First-principles data

## Li4Pd3Cu2 (space group P-1, triclinic)
DFT (r2SCAN) results
shear modulus G: 29 GPa
elastic modulus (E): 77 GPa

## YAgAl2 (space group Cmcm, orthorhombic)
DFT (r2SCAN) results
shear modulus G: 55 GPa
elastic modulus (E): 137 GPa

## Zr4BN3 (space group Pm-3m, cubic)
DFT (r2SCAN) results
shear modulus G: 160 GPa
elastic modulus (E): 390 GPa

## Hf3InC (space group Pm-3m, cubic)
DFT (r2SCAN) results
shear modulus G: 83.1 GPa
elastic modulus (E): 211 GPa

## ZrMoN2 (space group Pnma, orthorhombic)
DFT (r2SCAN) results
shear modulus G: 161 GPa
elastic modulus (E): 407 GPa

## Zr6OsSb2 (space group P-62m)
DFT (r2SCAN) results
shear modulus G: 59 GPa
elastic modulus (E): 153 GPa

## Fe3PaO8 (space group Cmmm)
r2SCAN+U results
shear modulus G: 69 GPa
elastic modulus (E): 180 GPa

## NaCa2OsO6 (space group P21/c)
DFT (r2SCAN) results
shear modulus G: 50 GPa
elastic modulus (E): 128 GPa

## Ca2Pt2Ag (space group Immm, orthorhombic)
DFT (r2SCAN) results
shear modulus G: 30 GPa
elastic modulus (E): 81 GPa

## NiTa2O6 (space group P42/mnm)
r2SCAN+U results
shear modulus G: 95 GPa
elastic modulus (E): 249 GPa

## NiBe4Al (space group F-43m, cubic)
DFT (r2SCAN) results
shear modulus G: 152 GPa
elastic modulus (E): 341 GPa

## orthorhombic lanthanum dititanate (space group Cmc2_1, orthorhombic)
r2SCAN+rVV10 results
shear modulus G: 76 GPa
elastic modulus (E): 196 GPa

## Ti6ON5 (space group C2/m, monoclinic)
DFT (r2SCAN) results
shear modulus G: 176 GPa
elastic modulus (E): 435 GPa

## Zn(OH)2 (space group P212121)
r2SCAN+D4 results
shear modulus G: 17 GPa
elastic modulus (E): 45 GPa

## Mg2CdSe3 (space group Cmc2_1, orthorhombic)
DFT (r2SCAN) results
shear modulus G: 16 GPa
elastic modulus (E): 44 GPa

## Nb2Se (space group C2/m, monoclinic)
DFT (PBEsol) results
shear modulus G: 65 GPa
elastic modulus (E): 168 GPa

## Y3S4 (space group C2/m)
r2SCAN+rVV10 results
shear modulus G: 47 GPa
elastic modulus (E): 117 GPa

## Pb2BiTe2Se2 (space group C2/m)
r2SCAN+rVV10 results
shear modulus G: 16 GPa
elastic modulus (E): 41 GPa

## Pd4Au3 (space group R-3m, rhombohedral)
DFT (r2SCAN) results
shear modulus G: 35 GPa
elastic modulus (E): 98 GPa

## GaAl3P4 (space group P-43m, cubic)
r2SCAN+rVV10 results
shear modulus G: 52 GPa
elastic modulus (E): 132 GPa

## AgIn3 (space group R-3m, rhombohedral)
DFT (r2SCAN) results
shear modulus G: 14 GPa
elastic modulus (E): 38 GPa

## MgZnGa2 (space group Pnma, orthorhombic)
DFT (r2SCAN) results
shear modulus G: 27 GPa
elastic modulus (E): 72 GPa

## BiTi2O2 (space group I4/mmm, tetragonal)
DFT (r2SCAN) results
shear modulus G: 47 GPa
elastic modulus (E): 119 GPa

## potassium hydrogen sulfide (space group P2_1/m, monoclinic)
DFT (r2SCAN) results
shear modulus G: 7 GPa
elastic modulus (E): 19 GPa